Calculated properties

We ran r2SCAN on La5Cu2Bi (I4/mcm) and found that its La 5d electron count per atom (filled states) is 2.3, its centroid of the occupied La 5d PDOS (E_F = 0) is -1.45 eV, its La 4f electron count per atom (filled states) is 0.1, its centroid of the occupied La 4f PDOS (E_F = 0) is -1.28 eV, its Cu 3d electron count per atom (filled states) is 9.7 and its centroid of the occupied Cu 3d PDOS (E_F = 0) is -3.10 eV.
When Sr3CaO4 (Cmmm) is calculated with r2SCAN, the convex hull distance ΔE_hull is 27 meV per atom, the cohesive energy E_c is 5.36 eV/atom and the density is 4.66 g/cm^3.
When CaBiCr2O6 (Pmn21) is calculated with r²SCAN+U, the logarithmic volume derivative of the magnetic moment is 0.66 and the bulk modulus is 189 GPa.
We ran HSE06 on Sc2Se (P-3m1) and found that its computed energy band gap is 0.00 eV.
We ran r2SCAN on Y2NiRh2 (Immm) and found that its optical absorption per unit volume of a small spherical particle in water between 400 and 700 nm is 14 μm²/μm³ and its optical absorption per unit volume of a small spherical particle in water between 700 and 1350 nm is 4.6 μm²/μm³.
When Ag2HfS3 (C2/m) is calculated with r2SCAN, the conduction-band effective mass 2° off the bc-plane normal is 0.96 m₀, the electron effective mass m_e* at 2° from c is 1.5 m₀ and the conduction-band effective mass along b is 1.8 m₀.
When LiClO4·H2O (C2/c) is calculated with r2SCAN, the elastic stiffness C44 is 14.7 GPa, the elastic stiffness C55 is 18.9 GPa, the elastic stiffness C66 is 19.8 GPa, the elastic stiffness C15 is 1.1 GPa, the elastic stiffness C25 is -2.0 GPa and the elastic stiffness C35 is -2.5 GPa.
When Ag3PSe4 (Pmn21) is calculated with r2SCAN, the modulus of rigidity is 12.6 GPa, the Young modulus is 34.2 GPa, the Poisson ratio is 0.36, the density is 5.71 g/cm^3, the bulk modulus is 40.6 GPa and the universal elastic anisotropy index is 0.43.
When orthorhombic lead bromide is calculated with r²SCAN+rVV10, the elastic stiffness C11 is 38.7 GPa, the elastic stiffness C12 is 25.8 GPa, the elastic stiffness C13 is 15.1 GPa, the elastic stiffness C22 is 43.5 GPa, the elastic stiffness C23 is 22.0 GPa and the elastic stiffness C33 is 38.8 GPa.
When LaY2Si6 (P6/mmm) is calculated with r2SCAN (remark: elastically unstable), the density is 4.49 g/cm^3.
When RuPd4Al5 (P4/mmm) is calculated with r2SCAN, the reflection dip wavelength λ_dip is 420 nm and the R_min at the reflectivity dip is 27 %.
When Sr5Sn2 (Ibam) is calculated with r2SCAN, the computed energy band gap is 0.00 eV.